MoTa2Se4Te2 (space group P3m1, no. 156) by HSE06 (remark: doubtful: it includes the strain energy of another functional's geometry) => ΔE_f -0.70 eV/atom
In4P3Sb (space group Pmm2, no. 25) by SCAN (remark: doubtful: it includes the strain energy of another functional's geometry) => ΔE_f -0.26 eV/atom
Zn2Au2YMg (space group P-3m1, no. 164) by PBEsol => ΔE_f -0.57 eV/atom
Al2ScF9 (space group P-3m1, no. 164) by SevenNet-l3i5 (machine-learned potential) => ΔE_f -3.73 eV/atom
Lu4S (space group R-3m) by HSE06 => ΔE_f -0.78 eV/atom
Ag2SeI4 (space group I4/m, no. 87) by optB88-vdW => ΔE_f -0.39 eV/atom
SnCaAu2S3Te (space group Cm, no. 8) by r2SCAN+SOC (remark: doubtful: it includes the strain energy of another functional's geometry) => ΔE_f -0.62 eV/atom
Hg2Ca (space group Imma, no. 74) by r²SCAN (remark: doubtful) => ΔE_f -0.53 eV/atom [experiment: Hg2Ca (phase not stated): formation enthalpy -169 kJ/mol (298 K, Knudsen effusion mass spectrometry)]
BaK2O2 (space group P-3m1, no. 164) by vdW-DF-cx => ΔE_f -1.89 eV/atom
Zn4Au2GeSi (space group P-6m2, no. 187) by SOGGA => ΔE_f 0.10 eV/atom
Zr3HfC2As2 (space group P3m1, no. 156) by MACE-MPA-0 (machine-learned potential) => ΔE_f -1.00 eV/atom
Sr2CaAg3 (space group P4/mmm) by revTPSS => ΔE_f -0.16 eV/atom